First-principles data

rhombohedral ZnInGaO4 (space group #160), P dopant on an In site, modeled as ordered, charge state q = +2 by PBEsol (remark: its small supercell probably lowers the symmetry) -> P self-force constant along the softest principal axis 21.1 eV/Å², on-site IFC of P (intermediate axis) 24.5 eV/Å², largest eigenvalue of the on-site force-constant matrix of P 24.7 eV/Å²
cubic BN (space group #216), P dopant on a B site, charge state +1, 1 unpaired electron by PBEsol -> P self-force constant along the softest principal axis 29.9 eV/Å², on-site IFC of P (intermediate axis) 52.8 eV/Å², largest eigenvalue of the on-site force-constant matrix of P 52.8 eV/Å²
beta-Si3N4, P dopant on a N site, 6h N site, charge +1, 1 unpaired electron by PBEsol (remark: its small supercell probably lowers the symmetry; rough, as an atom is too loosely held to be harmonic) -> P self-force constant along the softest principal axis 1.6 eV/Å², on-site IFC of P (intermediate axis) 27.1 eV/Å², largest eigenvalue of the on-site force-constant matrix of P 31.4 eV/Å²
tetragonal rutile SnO2, P dopant on an O site, net charge +5, off-centre P in the optimised geometry, akin to an interstitial with an adjacent vacancy by r2SCAN (remark: its structure depends on the supercell's size) -> P self-force constant along the softest principal axis 23.9 eV/Å², on-site IFC of P (intermediate axis) 33.2 eV/Å², largest eigenvalue of the on-site force-constant matrix of P 36.4 eV/Å²
cubic BAs (space group #216), P dopant on an As site, neutral charge state by HSE06 -> diagonal element of the isotropic on-site force-constant matrix of P 21.8 eV/Å²
alpha-Al2O3 (space group #167), P dopant on an Al site, in the q = +2 charge state by PBEsol -> P self-force constant along the softest principal axis 33.0 eV/Å², on-site IFC of P (intermediate axis) 35.6 eV/Å², largest eigenvalue of the on-site force-constant matrix of P 35.7 eV/Å²